Calculated properties

compound & symmetry & case & theory & mean transverse normal strain [%] \\
\hline
Mo₄SSeTe₆ & P3m1 & uniaxial [112̄0] strain of +0.75% & rev-vdW-DF2 & -0.178 \\
Ba3Ru2O7 & I4/mmm & +1% uniaxial strain along [001] & PBEsol & -0.323 \\